DFT results

Calculations on the gas-phase dissociation ZnMe(CH2Ph)⁻ → Zn(CH2Ph) + CH3⁻ with ωB97M-V//ωB97X-D3(BJ) (remark: not checked against measurements; the ion is at best metastable) yield a 0 K dissociation energy of 2.82 eV.